Computed values

With DFT (r2SCAN), we obtain for Ba2SrCaPt (P4/mmm) a volume of 46.0 Å³/atom.

With r²SCAN+U+rVV10, we obtain for TlMgVCl6 (C2/c) a volume of 26.9 Å³/atom.

With DFT (r2SCAN), we obtain for Y5Rh4Au (P4/mmm) a volume of 20.6 Å³/atom.

Calculations on Sc6Co2In (Immm) with DFT (r2SCAN) yield a volume of 20.3 Å³/atom.